| Crystal | Symmetry | Case | Theory | Mean nearest-neighbour distance [Å] | min. Se–1NN distance [Å] | Maximum first-shell bond length around selenium [Å] |
|---|---|---|---|---|---|---|
| Sn4Ge4SeTe7 | Cm | -2.25% biaxial strain in the (100) plane, other dimensions held | r²SCAN | 2.815 | 2.580 | 3.273 |